Computed values

Q: What does rev-vdW-DF2//r²SCAN+rVV10 give for the etch step (*O)2SiF2 + HF(g) → (*O)SiF3 + *OH (HF breaking the Si-O back bond, with a neighbouring group of the surface as the proton's relay; once the site has reacted with 1 HF) on a-SiO2 slab carrying 1.4 free OH per nm² of surface (cleavage of the 1.61 Å bond of the Si initially coordinated by F at 1.58 and 1.58 Å and O at 1.59 and 1.61 Å, cell area 1.45 nm²) (remark: r2SCAN+rVV10 missed its lab check on barriers; a higher saddle may lie on the way; one patch of a glass that a learned potential made; one site of one small amorphous model; other bonds change too; the surface is metastable, as it has a lower form)?
A: The activation barrier (from the adsorbed state) is 1.13 eV, the transition-state energy (relative to the separated reactants) is 0.65 eV, the reverse barrier is 1.50 eV and the overall barrier (largest rise from any state to a later one) is 1.13 eV.

Q: What does rev-vdW-DF2//r²SCAN+rVV10 give for the reaction O-Ta(NMe2)4* + H2O → O-Ta(NMe2)3(OH)* + HNMe2 (co-reactant's ligand exchange; following O-H* + Ta(NMe2)5 → O-Ta(NMe2)4* + HNMe2; the grafted Ta is bonded to one O of the surface) on hydroxylated α-Al2O3(0001), with 15.3 bridging OH per nm² (cell area 1.37 nm²) (remark: r2SCAN+rVV10 missed its lab check on barriers; a higher saddle may lie on the way)?
A: The activation barrier (from the adsorbed state) is 0.67 eV, the transition-state energy (relative to the separated reactants) is 0.05 eV and the reverse barrier (from the adsorbed products) is 1.24 eV.

Q: What does rev-vdW-DF2//r²SCAN+rVV10 give for the ligand transfer F* + BBr3 → Br* + BFBr2, which hands Br to a top Zr atom (originally bonded to 5 F and 3 O) on surface-fluorinated monoclinic ZrO2(-111) (F coverage: 18.0 atoms/nm²) (1.33 nm² supercell) (remark: r2SCAN+rVV10 missed its lab check on barriers; a higher saddle may lie on the way; the starting site has a lower form; the surface is metastable, as it has a lower form)?
A: The activation barrier (from the adsorbed state) is 0.51 eV, the transition-state energy (relative to the separated reactants) is 0.15 eV and the reverse barrier (from an intermediate) is 0.16 eV.

Q: What does HSE06-D3(BJ)//r²SCAN+rVV10 give for the reaction Ge-H* + GaMe3 → Ge-GaMe2* + CH4 (ligand exchange on a hydrogen-ended surface) on H-saturated Ge(100)-(2×1) dimer surface, one H per dimer atom (1.28 nm² supercell) (remark: not checked against measurements)?
A: The activation barrier (from the adsorbed state) is 0.93 eV, the transition-state energy (relative to the separated reactants) is 0.29 eV, the reverse barrier (from the adsorbed products) is 1.72 eV and the overall barrier (largest rise from any state to a later one, desorption included) is 0.93 eV.

Q: What does ωB97M-V//r²SCAN+rVV10 give for the reaction SiH4(g) + H* → SiH3* + H2(g) (exchange with a surface group; the molecule's Si atom gives one of its own H atoms to the leaving group, and takes the surface's) at a surface Sn atom next to Ge on H-covered Ge(001)-2×1 (2.56 nm² supercell) (remark: not checked against measurements; a lower path may exist)?
A: The activation barrier (from the adsorbed state) is 2.56 eV, the transition-state energy (relative to the separated reactants) is 2.29 eV, the reverse barrier (from the adsorbed products) is 2.64 eV and the overall barrier (largest rise from any state to a later one, desorption included) is 2.56 eV.

Task: estimate the RPBE//r²SCAN+rVV10 result for the reaction O-H* + AlMe3 → O-AlMe2* + CH4 (first ligand exchange) on GaN(0001) with θ(OH) = 0.75 and θ(H2O) = 0.25 per top-layer Ga atom (1.05 nm² supercell) (remark: r2SCAN+rVV10 missed its lab check on barriers; other bonds change too; the polar slab has an unscreened field).
Answer: activation barrier (from the adsorbed state) 0.38 eV

Q: What does ωB97M-V//r²SCAN+rVV10 give for the reaction SiH3* → SiH* + H2(g) (elimination from an adsorbed fragment; the group's H leaves with one of its own H atoms) at the two atoms of one dimer (Si-SiH3 and Si-H) on otherwise hydrogen-covered silicon (001)-(2×1) surface (2.36 nm² supercell) (remark: not checked against measurements)?
A: The activation barrier (largest rise from a minimum to a saddle) is 2.22 eV and the reverse barrier (largest rise from a minimum to a saddle) is 0.17 eV.

Task: estimate the HSE06-D3(BJ)//r²SCAN+rVV10 result for the etch step (*C)3CH + CF3(g) → (*C)3C• + CHF3(g) (CF3• taking H) on fully H-terminated diamond(111) (1 ML, one H per top-layer C) (cell area 0.88 nm²) (remark: this method missed its lab check on barriers; semilocal DFT tends to lower or remove radicals' barriers).
Answer: activation barrier (from the adsorbed state) 0.28 eV, transition-state energy (relative to the separated reactants) 0.13 eV, reverse barrier (from the adsorbed products) 0.64 eV and overall barrier (largest rise from any state to a later one, desorption included) 0.28 eV

Task: estimate the HSE06-D3(BJ)//r²SCAN+rVV10 result for the etch step (*Si)GeF3 + HF(g) → *SiH + GeF4(g) (HF breaking the last Ge-Si back bond; once the site has reacted with 2 HF) on Si0.5Ge0.5(100)-(2×1), with one H on each dimer atom (at the Ge that starts bonded to F at 1.73, F at 1.75, F at 1.75 and Si at 2.39 Å, whose 2.39 Å bond breaks, 1.22 nm² cell) (remark: r2SCAN+rVV10 missed its lab check on barriers; one random arrangement of the alloy).
Answer: activation barrier (from the adsorbed state) 2.29 eV and transition-state energy (relative to the separated reactants) 1.91 eV

Q: What does rev-vdW-DF2//r²SCAN+rVV10 give for the reaction SiH3CH3(g) → SiH2CH3* + H* (dissociative adsorption) at the two atoms of one dimer (bare Si and bare Si) on otherwise H-terminated 3C-SiC(001)-(2×1) surface (1.52 nm² supercell) (remark: r2SCAN+rVV10 missed its lab check on barriers)?
A: The activation barrier (from the adsorbed state) is 0.20 eV, the transition-state energy (relative to the separated reactants) is -0.41 eV and the reverse barrier is 2.43 eV.

Task: estimate the ωB97M-V//r²SCAN+rVV10 result for the ligand transfer F* + HCOOH → HCOO* + HF, which hands HCOO to a top Zr atom (originally bonded to 6 F) on β-ZrF4(100) (1.54 nm² cell) (remark: r2SCAN+rVV10 missed its lab check on barriers; the saddle may be that of another motion).
Answer: activation barrier (from the adsorbed state) 1.31 eV, transition-state energy (relative to the separated reactants) -0.27 eV and reverse barrier (from the adsorbed products) 0.04 eV

Task: estimate the rev-vdW-DF2//r²SCAN+rVV10 result for the etch step (*N)2SiF2 + HCl(g) → (*N)SiClF2 + *NH (HCl breaking the Si-N back bond; once the site has reacted with 1 HF) on amorphous Si3N4 with NH2 and NH surface densities of 4.3 and 4.3 nm⁻² (cleavage of the 1.71 Å bond of the Si initially coordinated by F at 1.59 and 1.60 Å and N at 1.71 and 1.73 Å, cell area 1.16 nm²) (remark: r2SCAN+rVV10 missed its lab check on barriers; a higher saddle may lie on the way; a proton is already shared or passed in the adsorbed state; its edge-sharing tetrahedra may be unusually reactive; one patch of a glass that a learned potential made; one site of one small amorphous model; the saddle covers only a later part of the step; the saddle may be that of another motion; the surface is metastable, as it has a lower form).
Answer: activation barrier (from the adsorbed state) 1.47 eV

Task: estimate the rev-vdW-DF2//r²SCAN+rVV10 result for the reaction PH3(g) + Cl* → PH2* + HCl(g) (exchange with a surface group; the molecule's H atom bonds to the surface group's Cl atom, and the rest of the molecule stays on the surface) at a surface In atom at the trench's edge on otherwise clean InAs(001)-β2(2×4) (a neighbouring As bears H, 2.96 nm² cell) (remark: not checked against measurements; the saddle may be that of another motion).
Answer: activation barrier (from the adsorbed state) 1.18 eV, transition-state energy (relative to the separated reactants) 0.52 eV, reverse barrier (from the adsorbed products) 0.01 eV and overall barrier (largest rise from any state to a later one, desorption included) 1.69 eV

Q: What does RPBE//r²SCAN+rVV10 give for the ligand transfer F* + BCl3 → Cl* + BFCl2, which hands Cl to a top Al atom (originally bonded to 5 F) on a-AlF3 (1.39 nm² supercell) (remark: r2SCAN+rVV10 missed its lab check on barriers; one site of one small amorphous model; the barrier may be largely the molecule's release from another site)?
A: The activation barrier (from the adsorbed state) is 0.45 eV, the transition-state energy (relative to the separated reactants) is 0.55 eV, the reverse barrier (from the adsorbed products) is 0.69 eV and the overall barrier (largest rise from any state to a later one, desorption included) is 0.55 eV.

Q: What does r²SCAN+rVV10 give for the reaction N-AlH2(NMe3)* + NH3 → N-AlH(NH2)(NMe3)* + H2 (co-reactant's ligand exchange; following N-H* + AlH3(NMe3) → N-AlH2(NMe3)* + H2; the grafted Al is bonded to one N and two NH2 of the surface) on AlN(10-10), with one NH2 on each top Al and one H on each top N (0.93 nm² cell) (remark: this method missed its lab check on barriers)?
A: The activation barrier (from the adsorbed state) is 0.77 eV, the transition-state energy (relative to the separated reactants) is 0.29 eV, the reverse barrier (from the adsorbed products) is 1.06 eV and the overall barrier (largest rise from any state to a later one, desorption included) is 0.77 eV.

Q: What does ωB97M-V//r²SCAN+rVV10 give for the reaction NH3(g) + CH3* → NH2* + CH4(g) (exchange with a surface group; the molecule's H atom bonds to the surface group's C atom, and the rest of the molecule stays on the surface) at a surface Ga atom on otherwise clean GaN(10-10), with one In atom in the nearest like top site that isn't bonded to the site (a neighbouring N bears H, 1.32 nm² cell) (remark: not checked against measurements; a higher saddle may lie on the way; the barrier may be largely the molecule's release from another site; the saddle may be that of another motion)?
A: The activation barrier (from the adsorbed state) is 1.47 eV, the transition-state energy (relative to the separated reactants) is -0.16 eV and the reverse barrier (from an intermediate) is 1.39 eV.

Q: What does PBE0-D3(BJ) on r²SCAN+rVV10 geometries give for the reaction Si-O + NH3 → Si-NH2 + H-O of one molecule with one Si-O bond in TiSi2O6 (amorphous) (single typical site: bond length 1.63 Å, Si under attack with 4 O neighbors, departing O with 2 Si neighbors and a bond angle of 126°) (remark: barely checked against measurements; a learned potential made the glass; other bonds change too; probably about 0.2 eV too low, to judge by coupled cluster on molecules; the search is unsure in glasses with a metal; includes the molecule's move from another atom, where it may react more easily)?
A: The activation barrier (from the molecule's lowest state beside the bond) is 2.34 eV.

Task: estimate the r²SCAN+rVV10 result for the reaction O-H* + SnBr4 → O-SnBr3* + HBr (first ligand exchange) on rutile SnO2(110), hydroxylated with 4.7 terminal OH/nm² and 4.7 bridging OH/nm² (1.29 nm² supercell) (remark: this method missed its lab check on barriers; a lower path may exist; sensitive to the slab's thickness).
Answer: activation barrier (from the adsorbed state) 1.21 eV, transition-state energy (relative to the separated reactants) 0.55 eV, reverse barrier (from the adsorbed products) 0.73 eV and overall barrier (largest rise from any state to a later one, desorption included) 1.21 eV

Task: estimate the r²SCAN+rVV10 result for the reaction GaCl2* → GaCl* + Cl* (decomposition of an adsorbed fragment; the group's Cl moves to a surface In atom that is three or more bonds from its site, and its Ga atom bonds to a surface N atom that is two bonds from its site) at two bonded surface atoms (In-H and N-GaCl2) on otherwise clean InN(10-10) (1.61 nm² cell) (remark: this method missed its lab check on barriers; the surface rearranged as it relaxed).
Answer: activation barrier (from the start of the path) 0.25 eV and reverse barrier 0.24 eV

Q: What does r²SCAN+rVV10 give for the ligand transfer F* + Hacac → acac* + HF, which hands acac to a top Hf atom (originally bonded to 6 F) on HfF4(-111) (1.78 nm² supercell) (remark: this method missed its lab check on barriers)?
A: The activation barrier (from the adsorbed state) is 0.89 eV, the transition-state energy (relative to the separated reactants) is -0.86 eV and the reverse barrier (from the adsorbed products) is 0.56 eV.

Q: What does RPBE//r²SCAN+rVV10 give for the ligand transfer F* + Al(CH3)3 → CH3* + AlF(CH3)2, which hands CH3 to a top Hf atom (originally bonded to 5 F and 3 O; already with 1 CH3 in place of as many F) on surface-fluorinated monoclinic HfO2(-111) (F coverage: 18.3 atoms/nm²) (1.31 nm² supercell) (remark: r2SCAN+rVV10 missed its lab check on barriers; a higher saddle may lie on the way; a surface atom is also pulled from its site; the starting surface has a lower form; the surface is metastable, as it has a lower form)?
A: The activation barrier (from the adsorbed state) is 0.72 eV, the transition-state energy (relative to the separated reactants) is 0.78 eV and the reverse barrier (from the adsorbed products) is 2.09 eV.

Task: estimate the RPBE//r²SCAN+rVV10 result for the reaction O-H* + O-Ta(NtBu)(NEt2)2* → (O)2Ta(NtBu)(NEt2)* + HNEt2 (later ligand exchange; following O-H* + Ta(NtBu)(NEt2)3 → O-Ta(NtBu)(NEt2)2* + HNEt2; the grafted Ta is bonded to one O and one OH of the surface) on hydroxylated (0001) slab of hexagonal La2O3 bearing 10.0 OH per square nanometer of surface (1.20 nm² supercell) (remark: r2SCAN+rVV10 missed its lab check on barriers; may be largely strain; other bonds change too).
Answer: activation barrier 0.79 eV and reverse barrier (from the adsorbed products) 0.32 eV

Q: What does ωB97M-V//r²SCAN+rVV10 give for the etch step CF3I(g) → CF3 (on 1 In) + I (on 1 P) (CF3I breaking its C-I bond) on InP(110) at zero adsorbate coverage (1.47 nm² supercell) (remark: not checked against measurements)?
A: The activation barrier (from the adsorbed state) is 1.22 eV, the transition-state energy (relative to the separated reactants) is 0.64 eV and the reverse barrier is 1.37 eV.

Task: estimate the r²SCAN+rVV10 result for the reaction Si-O + NH3 → Si-NH2 + H-O of one molecule with one Si-O bond in La2Si2O7 (amorphous) (attack on Si with 4 O ligands, at one bond of length 1.63 Å selected for a low TS, leaving O attached to 1 Si and 2 La at 100° and 130° relative to the bond) (remark: barely checked against measurements; a learned potential made the glass; other bonds change too; probably about 0.2 eV too low, to judge by coupled cluster on molecules; the search is unsure in glasses with a metal; the highest of 3 saddles; includes the molecule's move from another atom, where it may react more easily).
Answer: activation barrier (from the molecule's lowest state beside the bond) 0.93 eV